When BaHfTe₃ [Pnma] is calculated with r2SCAN+rVV10, the electron DOS mass m_de is 0.92 m_e, the effective density of states for electrons at room temperature is 2.2e+19 per cm³, the energy distance from the lowest conduction band to the next is 0.00 eV, the effective mass of holes is 0.64 m_e, the hole DOS effective mass is 1.0 m_e and the valence band effective density of states N_v at room temperature is 2.5e+19 per cm³.